compound & case & functional & remark & result \\
\hline
diamond cubic silicon & defect pair of a substitutional S atom and a substitutional B atom, charge 0, spin 1/2, about C3v symmetry, nucleus: Si with 4 Si at 2.35 to 2.36 Å, 5.58 Å from the atom with the most spin, mean of 3 alike & DD-PBE0 on HSE06 geometries & probably depends on the cell's size & Voronoi spin population of the atom 0.011 electrons \\
the gas-phase oxidative addition MoBr4 + NH3 → MoH(NH2)Br4 & - & ωB97M-V//ωB97X-D3(BJ) & this method missed its lab check on transition metals' reaction enthalpies & H(products) − H(reactants) at 298 K 119.1 kJ/mol; Δ_rG(100 °C, 1 bar) 175.8 kJ/mol; Δ_rG(200 °C, 1 bar) 190.4 kJ/mol; Δ_rG(300 °C, 1 bar) 204.6 kJ/mol; Δ_rG(400 °C, 1 bar) 218.5 kJ/mol \\
CHOH_ad → COH_ad + H_ad on δ-Ni2Si (100) (Ni-terminated, axes b < a < c) & - & rev-vdW-DF2 & this method missed its lab check & energy barrier for the surface reaction from the adsorbed initial state 0.70 eV \\
gaseous Pd(acac)2 & name: bis(acetylacetonato)palladium & PBE0-D3(BJ)//ωB97X-D3(BJ) & not checked against measurements & ionisation energy (vertical) 7.65 eV; adiabatic ionisation energy 7.64 eV; adiabatic electron affinity EA_ad 0.97 eV; vertical detachment energy (VDE) of the anion 2.14 eV \\
hydroxylated α-Al2O3(0001) surface (15.3 bridging OH nm⁻²) & reaction O-MoCl4* + H2O → O-MoCl3(OH)* + HCl (co-reactant's ligand exchange; following O-H* + MoCl5 → O-MoCl4* + HCl; the grafted Mo is bonded to one O of the surface), in-plane supercell area 1.37 nm² & RPBE//r2SCAN+rVV10 & not checked against measurements & pre-reaction adsorption energy, negative when bound -0.29 eV; reaction energy after desorption of the gaseous product, relative to the separated reactants 0.28 eV; ΔE_rxn from the separated reactants to the adsorbed products, prior to desorption 0.06 eV; energy of desorption of the gaseous product 0.23 eV \\
reaction Ta(N(CH3)2)3(NH2)* → Ta(HN(CH3)2)(N(CH3)2)2(NH)* on N-terminated ε-TaN(10-11) & - & harmonic transition-state theory on RPBE//rev-vdW-DF2 & - & log10(k_1/s⁻¹), forward step, T = 200 °C -1.4; log10(k_1/s⁻¹), forward step, T = 300 °C 1.3; log10(k_1/s⁻¹), forward step, T = 400 °C 3.3; log10(k_−1/s⁻¹), reverse step, T = 300 °C -3.4 \\
amorphous HfO2 with 6.7 OH/nm² & reaction [C4H9S]* + MoCl5 → Cl* + [C4H9S]MoCl4 at a full inhibitor layer of butanethiol (bound by BuSH + OH* → C4H9S* + H2O; 3.3 per nm²), 1.19 nm² surface unit cell, gas-phase pressure of 10 Pa & transition-state theory on optB88-vdW//r2SCAN+rVV10 & not checked against measurements; in the adsorbed product the ligand only bridges to the surface; one patch of a glass that a learned potential made; the separated products may be too high; with estimated vibrations & log10 of the desorption rate constant of the gaseous product in s⁻¹ at 400 °C 12.2 \\
gas-phase reaction Zr(tBu)Cl3 → ZrHCl3 + Me2C=CH2 & - & transition-state theory on r2SCAN-D4//PBE0-D3(BJ) & not checked against measurements; the saddle lies below the separated products & log10 of the high-pressure-limit rate constant in s⁻¹ at 200 °C 0.1; log10 of the high-pressure-limit rate constant in s⁻¹ at 300 °C 2.4; log10 of the high-pressure-limit rate constant in s⁻¹ at 400 °C 4.1 \\
H absorbed interstitially just under the (111) surface of Rh & most favorable subsurface site in the 2.15–4.3 Å depth range for the most weakly adsorbed atom at a coverage of 10.6 H atoms per nm² (6 per supercell), the rest left on the surface & rev-vdW-DF2 & - & H height above the topmost atoms of the clean surface -3.28 Å; shortest d(H–Rh) 1.92 Å; distance d_H–H to the nearest neighbouring H of the overlayer 4.57 Å; Bader charge on H -0.06 e \\
amorphous TiO2 with 4.1 OH per nm² & reaction HfCp2Cl2 → Hf(C5H5)2Cl* + Cl* (HfCp2Cl2 = dichlorobis(cyclopentadienyl)hafnium), 1.46 nm² cell & r2SCAN+rVV10 & one patch of a glass that a learned potential made & Hf–O separation at the saddle point for the bond that forms 2.10 Å; Cl–Ti separation at the saddle point for the bond that forms 2.40 Å; d_TS(Hf–Cl) of the bond cleaved in the reaction 3.40 Å; lower bound on ν_imag of the transition state 27 cm⁻¹ \\
polar orthorhombic (Pca21) HfO2 with Si on 6.25% of the cation sites, with the dopants filling adjacent cation planes in turn, normal to the polar phase's b axis & stress-free, Hf30Si2O64 cell, uniform polarization reversal with oxygen crossing the cation planes, through Pbcm & DFT-r2SCAN & the same calculation in r2SCAN+rVV10 missed its lab check; real films switch at far lower fields & theoretical intrinsic coercivity from the steepest slope of the polarization-reversal path, forward 50.0 MV/cm; intrinsic coercive field from max. dE/dP along the path, backward switching 19.5 MV/cm \\
amorphous InGaZnO4 & Zn atom (bonded to 5 O; 2.52 Å from the defect) at interstitial H (charge +1; as a hydroxyl; nearest metals Ga at 2.4 Å, Zn at 2.4 Å, Zn at 2.5 Å, Zn at 2.8 Å and Ga at 2.9 Å) & DFT-r2SCAN & not checked against measurements; a learned potential made the glass; without the cell's charged background, about 0.2 eV higher per unit of positive charge; with the core hole its sign may differ & initial-state chemical shift of the Zn 1s binding energy from its mean in the defect-free film -0.28 eV; defect-induced initial-state shift in the Zn 1s binding energy of the same atom -0.12 eV \\
amorphous In-Ga-Zn oxide (In:Ga:Zn = 1:3:2) & O atom (bonded to 1 In and 3 Zn; 3.55 Å from the defect) at an O vacancy holding two H (charge +2; as one H on metal and a hydroxyl; the missing O was bonded to 2 In and 1 Ga; nearest metals Ga at 1.9 Å, In at 2.1 Å, In at 2.2 Å, Ga at 3.2 Å and Ga at 3.2 Å) & DFT-r2SCAN & such values missed their lab check; a learned potential made the glass & ¹⁷O quadrupole coupling constant (C_Q) -3.52 MHz; η_Q 0.40 \\
isolated neutral Na–Cu atom pair & lowest-energy spin-unrestricted solution found & scalar-relativistic Hartree-Fock & unlike r2SCAN's & net number of unpaired spins at a separation of 0.9 Å 2 \\
isolated neutral Na–Co atom pair & minimum-energy electronic state among those found & scalar-relativistic r2SCAN & - & energy of the highest occupied orbital at an internuclear distance of 1.6 Å -3.94 eV; energy of the highest occupied orbital at an internuclear distance of 1.8 Å -3.61 eV; energy of the highest occupied orbital at an internuclear distance of 2 Å -3.27 eV; energy of the highest occupied orbital at an internuclear distance of 2.2 Å -3.00 eV \\
hydroxyl-terminated monoclinic-phase ZrO2(-111) carrying 4.5 bridging OH groups per nm², after 3.0 OH groups per nm² were each replaced by one F & 1.33 nm² slab cell & r2SCAN+rVV10 & - & mean Bader charge before modification of surface Zr bonded to 1 F of the added atoms 2.68 e; avg. Bader partial charge, surface Zr carrying 1 added F, after modification 2.70 e; mean Zr–O back-bond length before modification, for back bonds that stay intact, surface Zr bonded to 1 of the added F 2.172 Å; mean bond distance from surface Zr carrying 1 added F to its back-bonded O neighbors, intact bonds, after modification 2.171 Å \\
adsorbed layer of Ti atoms on Si/Ti-terminated Ti5Si3(0001) & slab cell with a surface area of 1.44 nm² & r2SCAN+rVV10//rev-vdW-DF2 & not checked against measurements; lies above a mixture of thinner and denser layers in rev-vdW-DF2; run without spin, with rev-vdW-DF2's change with spin added; the program warned about an electronic state & mean energy of formation per adsorbate from Ti(s) at 12.5 per nm² 0.11 eV \\
isolated neutral Nb–Re atom pair & Φ = V/V_C, with V_C the bare-nucleus Coulomb repulsion, lowest electronic state found & scalar-relativistic r2SCAN & not checked against measurements & screening function φ(0.35 Å) 0.0815; screening function φ(0.4 Å) 0.0639; screening function φ(0.45 Å) 0.0503; screening function φ(0.5 Å) 0.0394; screening function φ(0.6 Å) 0.0251; screening function φ(0.7 Å) 0.0167 \\
SiO adsorbed at the Al-terminated γ-TiAl(110) surface & - & optB88-vdW//rev-vdW-DF2 & the same calculation in rev-vdW-DF2 missed its lab check on binding energies; some starts fell apart, so it may be short-lived & harmonic free energy of adsorption at 10 Pa and 200 °C -1.78 eV; harmonic free energy of adsorption at 10 Pa and 300 °C -1.53 eV; harmonic free energy of adsorption at 10 Pa and 400 °C -1.28 eV \\
isolated neutral As–Zr atom pair & lowest electronic state found, relative to the separated-atom limit & scalar-relativistic PBE0 & not checked against measurements & interatomic potential at 1.3 Å 44.27 eV; interatomic potential at 1.4 Å 28.82 eV; interatomic potential at 1.5 Å 17.95 eV; interatomic potential at 1.6 Å 10.59 eV; interatomic potential at 1.8 Å 1.799 eV; interatomic potential at 2 Å -2.038 eV \\
AlCl3 adsorbed on β-Si3N4(0001) with 6.0 Si-H and 6.0 NH per nm² & coverage 0.67 per nm², intact & HSE06-D3//r2SCAN+rVV10 & not checked against measurements & adsorption energy relative to ½ Al2Cl6 -1.07 eV \\
adsorbate-free Ir (111) facet & surface Ir atom (bonded to 9 Ir, and to 2 C of the adsorbate; 0.2 Å above the adsorbate-free surface's top heavy atom; one of 2 alike) beside intact adsorbed pyrrole, θ = 0.98 nm⁻² & RPBE ΔSCF on r2SCAN+rVV10 geometries & its lab check passed, but had no case like this & BE(Ir 4f7/2) relative to the Fermi edge with single-line experimental calibration 60.72 eV; Ir 4f7/2 chemical shift referenced to the substrate's own Ir 4f7/2 line -0.08 eV \\
the aqueous equilibrium [MoO2(O2)2]²⁻ + H2O2 ⇌ [MoO(O2)3]²⁻ + H2O & ligand, in any protonation state: peroxide & ωB97M-V/SMD//B3LYP-D4 with 12 explicit outer waters plus a DLPNO-CCSD(T) correction found without them & not checked against measurements, and ωB97M-V/SMD's mean absolute error on binding constants is 1.8 log units & decadic logarithm of K_eq at 25 °C 3.1 \\
bare Ru(0001) & reaction Ru(EtCp)2 → C14H17Ru* + H* (by C-H scission; Ru(EtCp)2 = bis(ethylcyclopentadienyl)ruthenium) at a full inhibitor layer of chlorotrimethylsilane (bound by SiMe3Cl → SiC3H8Cl* + ½ H2; 1.9 per nm²), less one molecule per cell,, 1.57 nm² cell & rev-vdW-DF2//r2SCAN+rVV10 & not checked against measurements; the inhibitors move aside, over an unknown barrier; the reference layer relaxed to a lower form & energy change of reaction from isolated reactants to adsorbed products -1.31 eV \\
P in place of one W atom 1.5 Å below the W(100) surface & - & rev-vdW-DF2 & this method missed its lab check on pure metals & substitution energy of P for W (P referenced to gas-phase PH3 minus 3/2 H2, W to solid W) 0.20 eV; energy of segregation from the corresponding site 4.6 Å deep to this site (negative if favorable) -1.20 eV \\
amorphous indium-zinc oxide (2:1 In:Zn) & O atom (bonded to 1 In and 2 Zn at 1.94 to 2.05 Å), defect-free, melt-quenched sample 2 & HSE06 on r2SCAN geometries & such values missed their lab check; a learned potential made the glass & ¹⁷O quadrupole coupling constant (C_Q) -5.22 MHz \\
amorphous SiO2 with 4.1 OH/nm² & MoF6 adsorbed on a full inhibitor layer of ethanol (bound by EtOH + OH* → C2H5O* + H2O; 3.4 per nm²), 1.45 nm² surface unit cell, gas-phase pressure of 10 Pa & transition-state theory on HSE06-D3(BJ)//r2SCAN+rVV10 & not checked against measurements; one patch of a glass that a learned potential made; the slab has a lower form; with estimated vibrations & log10 θ_eq of the intact molecule at 400 °C, neglecting reactions -9.2 \\
a-InGaZnO (In:Ga:Zn = 2:1:1) & In atom (with a share of the trapped electrons; neighbours O at 2.10, 2.18, 2.35 and 2.52 Å; nearest metal Ga at 2.77 Å; 2.86 Å from the defect) at interstitial H (charge -1; as a hydroxyl; nearest metals Ga at 2.4 Å, Zn at 2.6 Å, Ga at 2.6 Å, Ga at 2.6 Å and In at 2.9 Å) & DFT-r2SCAN & such values missed their lab check, which had only other elements; a learned potential made the glass; the structure isn't a minimum in HSE06; metals trap two of the electrons, and in HSE06 such forms are almost never as stable as charge +1; includes a lasting rearrangement of the glass & ¹¹⁵In NQCC (C_Q) -404 MHz; η_Q 0.39 \\
a-InGaZnO (In:Ga:Zn = 1:1:4) & O atom (bonded to 4 Zn; 3.87 Å from the defect) at interstitial H (charge -1; as H on metal; nearest metals Ga at 1.6 Å, Zn at 2.6 Å, Zn at 2.9 Å, Zn at 3.0 Å and Zn at 3.0 Å) & DFT-r2SCAN & such values missed their lab check; a learned potential made the glass; usually not the lowest form at this charge & ¹⁷O quadrupole coupling constant (C_Q) 3.90 MHz; η_Q 0.69 \\
layered hexagonal AlN (held flat) where O fills 12.5% of the anion sites and compensating vacancies fill 4.17% of the cation sites & Al46N42O6 periodic cell, no epitaxial constraint, relaxed lattice & HSE06 on r2SCAN+rVV10 geometries & not checked against measurements & E − E_wz 181.3 meV per formula unit \\
amorphous indium-zinc oxide (1:3 In:Zn) & Zn atom (neighbours O at 1.91, 1.95 and 1.96 Å; nearest metal Zn at 2.84 Å; 2.03 Å from the defect) at an O vacancy (charge +1; the missing O was bonded to 1 In and 3 Zn; nearest metals Zn at 1.9 Å, Zn at 2.0 Å, Zn at 2.1 Å, In at 2.2 Å and Zn at 3.1 Å) & HSE06 on r2SCAN geometries & a learned potential made the glass; it may ionize in a larger cell; this form is never the stable one in HSE06 & site-projected s spin magnetisation (PAW sphere) 0.016 electrons; p contribution to the atom's net spin in its projector augmented-wave (PAW) sphere 0.025 electrons; d component of the site-projected spin magnetisation (PAW sphere) 0.011 electrons \\
gas-phase dissociative ionization e⁻ + Te(OH)(OMe) → Te(OMe) + OH⁺ + 2 e⁻ & - & PBE0-D3(BJ)//ωB97X-D3(BJ) & not checked against measurements & 0 K thermochemical limit for the reaction 15.72 eV \\